DFT results

r2SCAN+SOC gives tantalum tungsten molybdenum sulfide (TaW₂MoS₈) in P1 a D(E) averaged from about 0.4 eV below to about 0.4 eV above EF of 0.226 states/eV per atom. PBEsol gives a neutral C vacancy defect (VC) (site 2 of 4) in tantalum niobium molybdenum carbide (TaNb₆MoC₄) in P3m1 (48 atoms/cell) a D(E) averaged from about 0.4 eV below to about 0.4 eV above EF of 0.540 states/eV per atom.